Computed values

Calculations on the point defect $\mathrm{Si_{Bi}}$ in cubic Ag$_{4}$BiSb in No. 216 (sublattice concentration 1/4) with LDA yield a N(E) within ~0.4 eV of E$_{F}$ of 0.413 states/eV per atom.
Calculations on a two-dimensional crystal of monoclinic W$_{2}$Se$_{3}$Te in No. 10 (1 monolayer) with LDA (remark: doubtful) yield a conduction band minimum below the vacuum level of 4.1 eV.